r2SCAN run on Zr4Ti3 (P63/m) finished: mean Bader charge (Zr) = -0.11 e, mean Bader charge (Ti) = 0.18 e